First-principles data

CsK2LaCl6 [R3]; r²SCAN+rVV10; formation energy relative to the convex hull 72 meV atom⁻¹; cohesive energy 3.96 eV atom⁻¹; ρ 2.58 g/cm^3